Computed values

BaAgZn2(11-20) (R-3m, No. 166), thickness t = 4.5 Å by HISS+SOC → work function 2.91 eV